Sc4Se5S in Fdd2
functional: DFT-r2SCAN
ΔE$_f$: -2.02 eV/atom

Li$_2$CdGeS$_2$Se$_2$ in C2, monoclinic
functional: DFT-PBEsol
G$_H$: 15.84 GPa
Young's modulus E in the Hill approximation: 42.02 GPa
VRH Poisson's ratio: 0.326
longitudinal wave velocity of the polycrystalline aggregate: 3.956 km/s
isotropic aggregate V$_S$: 2.010 km/s

Ag4SnSb in C2/m
functional: PET-OMAD-S (machine-learned potential)
G$_H$: 20.91 GPa
Young's modulus E in the Hill approximation: 57.58 GPa
VRH Poisson's ratio: 0.377
longitudinal wave velocity of the polycrystalline aggregate: 3.352 km/s
isotropic aggregate V$_S$: 1.490 km/s
Debye temperature (elastic): 185.2 K

Be$_6$S$_5$O in P31m, trigonal, under biaxial strain of +0.8% in the (0001) plane
functional: DFT-HSE06
computed minimum direct energy gap: 4.876 eV

CaHf$_2$Ir$_2$ in I4/mmm, tetragonal
functional: DFT-r2SCAN
phonon-limited in-plane resistivity ρ$_{ab}$ at 300 K: 34.33 μΩ-cm
ρ$_{ph}$(300 K) along c: 22.74 μΩ-cm
e-ph coupling constant: 0.345
electron mean free path λ (300 K): 6.639 nm

CuHg2GaSe2S2 in P1
functional: PET-OMAD-S (machine-learned potential)
atomic volume: 23.1 A^3/atom

LiGaS2 in P-4m2
functional: DFT-r2SCAN
ΔE$_f$: -1.19 eV/atom

HfGe in P63/mmc, started as wurtzite
functional: DFT-HSE06
remark: doubtful: it includes the strain energy of another functional's geometry
ΔE$_f$: -0.28 eV/atom

Ag$_2$SbOF$_5$ in Imm2, orthorhombic
functional: DFT-HSE06
atomic volume: 19.8 A^3/atom

ZrV$_2$S$_4$Se$_2$ in P$\bar{3}$m1, trigonal, under biaxial strain of -1.5% in the (0001) plane
functional: r2SCAN+rVV10
lowest zone-centre optic mode frequency (negative when imaginary): 27.73 cm-1

Zn$_2$Ga$_3$ScO$_8$ in R$\bar{3}$m, rhombohedral
functional: TASK
harmonic average of the effective mass of holes over crystal directions: 1.484 m_0

K$_2$RbBiF$_6$ in R3, rhombohedral
functional: DFT-PBEsol
lowest zone-centre optic mode frequency (negative when imaginary): 78.07 cm-1
average ε$_∞$: 2.194
direction-averaged n(0): 1.481
optical anisotropy Δn (n$_e$ − n$_o$): -0.017

Bi2O2S in P-3m1, -1% biaxial strain in the (0001) plane
functional: DFT-HSE06
computed minimum direct energy gap: 2.907 eV
strain energy per atom: 1.959 meV/atom
⟨σ$_∥$⟩ (tension positive): -1.595 GPa

BaLaCd$_2$Zn$_2$ in P$\bar{3}$m1, trigonal, fixed BaLaAu$_2$Zn$_2$ cell
functional: DFT-r2SCAN
electronic density of states near the Fermi level (within about 0.2 eV): 1.043 states/eV per atom
isotropically averaged Drude plasma energy: 3.748 eV
basal-plane Drude plasma energy ħω_p: 4.261 eV
ħω_p,c: 2.413 eV
ρ$_{0λ}$ averaged over transport directions: 15.07 10⁻¹⁶ Ω m²
ρ$_{0λ}$ within the basal plane: 12.53 10⁻¹⁶ Ω m²

Cs2Li2ThO4 in C2/m
functional: DFT-PBEsol
atomic volume: 17.0 A^3/atom

K$_2$HfBr$_6$ (potassium hexabromohafnate) in C2/m, monoclinic
functional: DD-RSH-CAM+SOC
computed minimum direct energy gap: 5.958 eV

Ta$_3$Ru$_4$Cu in Pmmm, orthorhombic, uniaxial ε_[001] = +4.5%, ε$_⊥$ = 0
functional: DFT-HSE06
computed energy band gap: 0.00 eV

Ca$_2$YSe$_3$ in C2/m, monoclinic
functional: DFT-PBEsol
electronic density of states near the Fermi level (within about 0.4 eV): 0.246 states/eV per atom
max. Γ phonon freq. (computed cell): 242.3 cm-1

hcp Au in P63/mmc, +1% uniaxial strain along [11-20]
functional: DFT-PBEsol
remark: without LO-TO splitting
highest Γ-point phonon frequency: 146 cm-1

rhombohedral Hg4SSeTe2 in R3m
functional: DFT-PBEsol
volumetric mass density: 7.858 g/cm³
average nearest-neighbor distance ⟨d$_{NN}$⟩: 2.673 Å
cell parameter a: 4.433 Å
length of lattice vector c: 43.53 Å
⟨d⟩ from the Hg site to its 4 NNs: 2.721 Å

VWRhNi in Pmmm, orthorhombic, fixed VWRhPt cell
functional: mBEEF
electronic density of states near the Fermi level (within about 0.2 eV): 0.659 states/eV per atom
mean carrier speed at the Fermi energy: 4.388 10⁵ m/s
largest on-site spin moment: 0.084 μ_B

Ti$_4$WCu$_3$ in P4/mmm, tetragonal
functional: DFT-HSE06
computed energy band gap: 0.00 eV

MgO (magnesium monoxide) in I4/m, tetragonal
functional: DD-RSH-CAM
computed minimum direct energy gap: 7.421 eV
lab value: MgO (rock-salt, Fm-3m): band gap = 7.8 eV (approximate)

GaAl3As3Sb in P3m1, -2.4% biaxial strain in the (0001) plane
functional: GFN1-xTB (tight binding)
strain energy per atom: 11.33 meV/atom
⟨σ$_∥$⟩ (tension positive): -3.385 GPa

Cd$_2$ZnTe$_3$ in P3m1, trigonal
functional: CHGNet 0.3.0 (machine-learned potential)
remark: without LO-TO splitting
highest Γ-point phonon frequency: 133 cm-1

Cs$_2$AgF$_5$ in P4/mmm, tetragonal
functional: DFT-r2SCAN
atomic volume: 22.3 A^3/atom

Ti4BN3 in Pm-3m
functional: DFT-PBEsol
VRH Poisson's ratio: 0.218
longitudinal wave velocity of the polycrystalline aggregate: 9.939 km/s
isotropic aggregate V$_S$: 5.967 km/s
Debye temperature (elastic): 922.5 K

Zr$_2$W$_2$C$_3$ in R$\bar{3}$m, rhombohedral
functional: DFT-PBEsol
elastic stiffness coefficient c$_{33}$: 483.6 GPa
elastic stiffness coefficient c$_{44}$: 123.4 GPa
VRH Poisson's ratio: 0.279
longitudinal wave velocity of the polycrystalline aggregate: 6.489 km/s
isotropic aggregate V$_S$: 3.594 km/s
Debye temperature (elastic): 514.8 K

PbTe (lead monotelluride) in P6$_3$/mmc, hexagonal, (11$\bar{2}$0) plane strained biaxially by +2.4%, remaining dimensions unchanged
functional: GFN1-xTB (tight binding)
strain energy per atom: 22.23 meV/atom
⟨σ$_∥$⟩ (tension positive): 4.747 GPa

CaPdAg$_4$ in F$\bar{4}$3m, cubic
functional: SCAN
remark: doubtful: it includes the strain energy of another functional's geometry
ΔE$_f$: -0.20 eV/atom

YSeCl in F$\bar{4}$3m, cubic, fixed LaSeCl cell
functional: PBEsol+SOC
computed energy band gap: 2.33 eV

B1 yttrium(III) nitride, uniaxial strain ε = +1.5% along [001]
functional: PET-OMAD-S (machine-learned potential)
remark: without LO-TO splitting
highest Γ-point phonon frequency: 249 cm-1